Br2 Cl2 Mg1 Rb2 in No. 139 by r²SCAN (remark: without LO-TO splitting) -> highest Γ-point phonon frequency 256 cm-1